Calculated properties

Q: What does DFT (r2SCAN) give for substitutional C on Si sites at the Σ11 (113)[1-10] symmetric tilt grain boundary of fluorite-type CoSi₂ (1 solute atom per 0.94 nm²) (remark: not checked against measurements)?
A: The ΔE_seg for the lowest-energy segregation site, bulk CoSi₂ substitutional reference (negative = attractive) is -1.40 eV.